First-principles data

| Crystal | Space group | Case | Functional | Remark | Isotropic ⁵⁹Co hyperfine coupling a [MHz] | Axial ⁵⁹Co hyperfine coupling b (A∥ = a + 2b) [MHz] |
|---|---|---|---|---|---|---|
| w-aluminum nitride | - | Co-on-Al substitution, charge 0, spin 2, about Cs symmetry, nucleus: Co with 4 N at 1.93 to 1.96 Å, part of the defect and with the most spin | r²SCAN on HSE06 geometries | transition-metal guests' couplings missed their lab check; the orbital term is left out, and may be large; in a test radical the isotropic part was over 25% off the all-electron value | -101 | 39.4 |
| α-alumina | R-3c | Co-on-Al substitution, charge -1, spin 3/2, about C3 symmetry, nucleus: Co with 6 O at 1.97 to 2.14 Å, part of the defect and with the most spin | r²SCAN on HSE06 geometries | transition-metal guests' couplings missed their lab check; the orbital term is left out, and may be large; in a test radical the isotropic part was over 25% off the all-electron value | -140 | 22.7 |